Calculated properties

WCoSi [Ama2, orthorhombic] by DFT (r2SCAN) => transport spin polarization (negative if minority spins dominate) 0.00 %, lowest Drude plasma frequency in any crystal direction 1.50 eV, maximum plasma frequency over all directions 2.57 eV, resistivity–MFP product 36.6 10⁻¹⁶ Ω m², ρλ along the best axis 23.8 10⁻¹⁶ Ω m², (ρλ)_max (worst axis) 58.2 10⁻¹⁶ Ω m²
zinc(II) iodide [P1, triclinic], substitutional tellurium on the iodine site (TeI) by the study of a defect (r2SCAN+rVV10, against HSE06's band edges, with one trapped carrier's self-interaction removed) => ΔE<sub>f</sub> of the defect at midgap under optimal growth conditions for its formation 0.28 eV
Mn2As2O7 [C2/c] by DFT (r2SCAN) => maximum atomic magnetic moment μ<sub>max</sub> 4.17 Bohr magnetons, magnetization 0.00 T, energy of the lowest non-ferromagnetic order relative to the ferromagnetic state -12 meV per magnetic atom
NaLiAl2TiSi3O12 [P21] by DFT (r2SCAN) => formation energy per atom -3.0 eV per atom